Simulation summary

Compound  Space group  System  Functional  E$_f$ [eV per atom]  observed
GaMoTe2  Pnnm  -  r2SCAN+rVV10  -0.31  -
AlSi6  Pmm2  no spin  DFT (r2SCAN)  0.04  -
calcium zirconium arsenide Ca$_3$Zr$_4$As$_3$  P2$_1$/m  -  DFT (r2SCAN)  -0.66  -
copper gallium oxide Cu$_5$GaO$_4$  P1  -  DFT (r2SCAN)  -0.88  -
wurtzite magnesium telluride  P6$_3$mc  -  r2SCAN+rVV10  -1.03  formation enthalpy = -208 kJ/mol (wurtzite (B4), 298 K)
Ag$_2$GaBO$_4$  Cmc2$_1$  -  DFT (r2SCAN)  -1.47  -
Ba2CuZrN3  Cmce  -  DFT (r2SCAN)  -1.05  -
lanthanum palladium germanide La$_2$Pd$_3$Ge  R-3m  -  DFT (r2SCAN)  -0.81  -
Bi2Mn3O9  I23  -  r2SCAN+U  -1.58  -
silver titanium sulfide Ag$_5$TiS$_4$  P-1  -  r2SCAN+rVV10  -0.47  -
Ca$_2$SiS$_4$ (calcium thiosilicate)  Pnma  -  r2SCANh  -1.80  -
Ni2ZrO4  P1  -  r2SCAN+U  -2.25  -